First-principles data

[r2SCAN, for the best-conducting or the mean polarisation] Sr2MgGe2 (P4/mbm) (remark: above a zero of ε1 at 0.62 eV that is too damped to count): lowest plasmon excitation energy (polarization-averaged or polarized along the best-conducting direction) = 12.35 eV
[HSE06] NaAuS2 (Amm2): theoretical direct band gap = 1.72 eV
[r2SCAN+rVV10] Cu2WSe4 (P-42m): mean atomic volume = 24 Å³/atom
[r2SCAN] SrGa3Ge (I4mm): theoretical density = 5.71 g/cc, E_hull (compound itself excluded from the hull) = 44 meV/atom, crystal binding energy relative to isolated atoms = 3.25 eV per atom, DOS at E_F = 0.23 per eV per atom